First-principles data

With DFT-HSE06, we obtain for CuRh (I4$_{1}$/amd) a DOS within ~0.4 eV of E$_{F}$ of 0.626 states/eV per atom.
With DFT-r2SCAN, we obtain for the point defect Ga$_{Zn}$ in Zn$_{2}$Ti$_{3}$O (P4$_{1}$32) (1 in 8) a DOS within ~0.4 eV of E$_{F}$ of 0.785 states/eV per atom.
With DFT-PBEsol, we obtain for the neutral point defect N$_{i}$ in Al$_{7}$Ag$_{4}$ (P1) (33-atom cell) a DOS within ~0.4 eV of E$_{F}$ of 0.310 states/eV per atom.
With DFT-r2SCAN, we obtain for the neutral point defect O$_{i}$ in Au$_{3}$Pd (Pmm2) (32-atom cell) a DOS within ~0.4 eV of E$_{F}$ of 0.368 states/eV per atom.
With DFT-PBEsol, we obtain for the point defect Mn$_{Rh}$ (site 1 of 2) in Rh$_{3}$Ir (I4/mmm) (1 in 24) a DOS within ~0.4 eV of E$_{F}$ of 1.188 states/eV per atom, a spin polarization P close to the Fermi level of 1.02 % and a largest atomic spin magnetic moment of 2.857 μ_B.
Calculations on the point defect W$_{Mo}$ in A15 Mo$_{3}$Ge (Pm$\bar{3}$n) (4.17% W) with r2SCAN+D3(BJ) yield a DOS within ~0.4 eV of E$_{F}$ of 0.473 states/eV per atom.
With DFT-r2SCAN, we obtain for MnFeAl2 (I-4m2) a DOS within ~0.4 eV of E$_{F}$ of 0.494 states/eV per atom, a spin polarization P close to the Fermi level of -56.66 % and a largest atomic spin magnetic moment of 3.183 μ_B.
Calculations on the point defect Pb$_{Sn}$ in SnCu$_{2}$Au$_{2}$ (P4/mbm) (1 in 6) with optB88-vdW yield a DOS within ~0.4 eV of E$_{F}$ of 0.272 states/eV per atom.
With MS-B86bl, we obtain for AuRu$_{2}$Sc$_{3}$ (P4/mmm) a DOS within ~0.4 eV of E$_{F}$ of 0.419 states/eV per atom.
With DFT-r2SCAN, we obtain for the point defect Co$_{Bi}$ in rhombohedral bismuth (R$\bar{3}$m) (1 in 32) (remark: doubtful) a DOS within ~0.4 eV of E$_{F}$ of 0.284 states/eV per atom.
Calculations on Nb substituting for V (next to 8 V) in V7Ru (Im-3m) (1 in 28) with DFT-HSE06 yield a DOS within ~0.4 eV of E$_{F}$ of 0.991 states/eV per atom.
With DFT-HSE06, we obtain for the point defect P$_{N}$ (4-fold site) in Hf$_{4}$N$_{5}$ (I4/m) (1 in 20) a DOS within ~0.4 eV of E$_{F}$ of 0.161 states/eV per atom.
With OFR2, we obtain for the point defect Ga$_{Cu}$ (site 2 of 3) in eta2-CuAl (20% Ga) a DOS within ~0.4 eV of E$_{F}$ of 0.283 states/eV per atom.
With DFT-r2SCAN, we obtain for the point defect O$_{C}$ in CoYC (P4$_{2}$/mmc) (1 in 8) a DOS within ~0.4 eV of E$_{F}$ of 0.436 states/eV per atom, a spin polarization P close to the Fermi level of -25.08 % and a largest atomic spin magnetic moment of 1.505 μ_B.
With WC, we obtain for Ni$_{3}$RhRu (Cm) a DOS within ~0.4 eV of E$_{F}$ of 1.485 states/eV per atom.
With MS-B86bl, we obtain for TiHf$_{6}$N$_{7}$ (R$\bar{3}$m) a DOS within ~0.4 eV of E$_{F}$ of 0.315 states/eV per atom.